Calculated properties

We ran DFT-r2SCAN on an O atom (bonded to 3 In and 1 Ga; to 2 In and 1 Ga without the defect; 2.78 Å from the defect) at interstitial H (charge -1; as H on metal; nearest metals Ga at 1.6 Å, In at 2.6 Å, Zn at 2.7 Å, In at 3.4 Å and Ga at 3.6 Å) in amorphous InGaZnO4 of low density (4.75 g/cm³) (remark: such values missed their lab check; a learned potential made the glass; usually not the lowest form at this charge) and found that its C_Q(¹⁷O) is -2.27 MHz and its EFG asymmetry parameter η is 0.42.

When the P_{Al} defect in wurtzite AlN in P6₃mc (charge 0, atom: Al with 5 N at 1.94 to 2.06 Å, 4.8 Å from the defect) is calculated with HSE06 ΔSCF on r2SCAN geometries (remark: such values missed their lab check, which had only other elements), the Al 2p core-level shift (CLS) referenced to the ideal bulk crystal is -0.42 eV.

When Mo 3-atom cluster on α-cristobalite SiO₂(101) with 4.9 F per square nanometre (lowest in energy among the flat-lying isomers) is calculated with r2SCAN+rVV10 (remark: the flat form isn't level), the min. d(Mo–Mo), intracluster is 2.09 angstrom, the shortest adsorbate–F(surface) distance is 2.22 angstrom, the cluster charge by Bader (QTAIM) partitioning is 0.87 e, the m_s of the cluster (Hirshfeld, net) is 1.9 μ_B and the metal–support adhesion energy of the whole cluster, with the free cluster held in its adsorbed shape (positive if bound) is 1.58 eV.

When Al(CH₃CH(CH₂)CH₃)3Br/Al₃Ta(110) (Al-terminated) is calculated with rev-vdW-DF2, the shortest adsorbate-to-substrate Br–Al bond distance is 2.52 angstrom, the internal Al-Br bond length of the adsorbate is 2.60 angstrom, the longest Al–C bond in the adsorbed species is 2.04 angstrom and the d_max(C-C) within the adsorbate is 1.54 angstrom.

When the reaction CoCl2* + Si* → CoCl* + SiCl* on Si-terminated CoSi2(111) is calculated with RPBE//rev-vdW-DF2, the E_act vs. separately adsorbed reactants is 0.56 eV.

We ran r2SCAN+rVV10 on a shorted capacitor of polar (Pca21) Hf0.5Zr0.5O2 (001) on Ti-ended TiN(111) and under W(110) (8 cation planes thick, ordered alloy, rock-salt TiN and bcc W strained to fit the film, abrupt single-domain model, polarization counted from cubic fluorite, polarized toward the top interface) (remark: not checked against measurements) and found that its polarisation along the film normal at mid-thickness as a proportion of its bulk value is 115 %.

When the H-transfer step from adsorbed Ir(CH₂CHCH₂)(CO)₃ to the Ir(111) surface, Ir(CH₂CHCH₂)(CO)₃* → Ir(CH₂CCH₂)(CO)₃* + H* is calculated with harmonic transition-state theory on r2SCAN+rVV10//rev-vdW-DF2 (remark: the same calculation in rev-vdW-DF2 missed its lab check on barriers; a bond is so stretched that an adsorbate may be little more than its pieces; a ligand is bound by another atom than usual; the barrier may be far too high, as the path may not begin at the reactant's lowest pose; it probably has a faster way to split), the log10 of the forward rate coefficient in s⁻¹ at 200 °C is 10.6, the log10 of the forward rate coefficient in s⁻¹ at 300 °C is 11.1 and the log10 of the forward rate coefficient in s⁻¹ at 400 °C is 11.5.

We ran DFT-PBEsol on polar orthorhombic ZrO₂ containing Ce on 6.25% of the cation sites in a planar arrangement, adjacent cation planes normal to the b axis being filled in turn (uniform P → −P switching, O through the cation planes via Pbcm, unstressed Zr₃₀Ce₂O₆₄ cell) (remark: not checked against measurements) and found that its polarisation switching barrier is 137.2 meV per formula unit, its energy difference between the reversed and initial states at fixed dopant positions is -0.1 meV per formula unit and its half of the polarisation reversal 2P_s along the c-axis is 67.9 μC/cm2.

We ran rev-vdW-DF2 on SiCl adsorbed on Si-terminated Mo5Si3(110) (remark: this method missed its lab check) and found that its formation energy referenced to gas-phase SiH₄, HCl and H₂ is -1.48 eV.

When the aqueous reaction in which F⁻ breaks the Ge-Ge bond of the Ge model cluster GeH₂(GeH₃)-GeH₃ (extra explicit H2O: 3, etchant: 1 mol/L, pathway: direct, no adduct) is calculated with ωB97M-V/SMD//B3LYP-D4 (remark: this method missed its lab check; no saddle was found, so a constrained structure stands in for it), the electronic energy of the first transition state relative to the separated reactants (Ge-F forms and Ge-Ge breaks) is 83.4 kJ/mol.

When the reaction O-H* + O-MoO2Cl* → (O)2MoO2* + HCl (later ligand exchange; following O-H* + MoO2Cl2 → O-MoO2Cl* + HCl; the grafted Mo is bonded to one O of the surface) on Si(100)-(2×1), with one OH and one H on each dimer, and every OH on the same side of the row (1.18 nm² cell) is calculated with HSE06-D3(BJ)//r2SCAN+rVV10 (remark: not checked against measurements), the reaction energy ΔE_r to the isolated products is 0.76 eV, the E_rxn, adsorbed final state, no desorption is 0.51 eV and the desorption energy E_des (gaseous product) is 0.25 eV.

We ran r2SCAN+rVV10//rev-vdW-DF2 on the reaction SiClN(CH₃)₂* → N(CH₃)₂* + SiCl* on Ni-terminated δ-Ni₂Si(100) (axes b < a < c) (remark: the same calculation in rev-vdW-DF2 missed its lab check) and found that its activation energy from the adsorbed reactant is 1.14 eV.